First-principles data

1. single Cu atom adsorbed on monolayer MoS2: r2SCAN+rVV10 distance to the closest S atom at the transition state for the easiest surface hop 2.21 Å, saddle-point height over the outermost atom of the clean surface, lowest-energy hopping path 1.53 Å, Bader charge at the saddle point of the lowest-barrier hop 0.39 e, absolute Hirshfeld spin moment of the adatom at the saddle point of the easiest hop 0.31 Bohr magnetons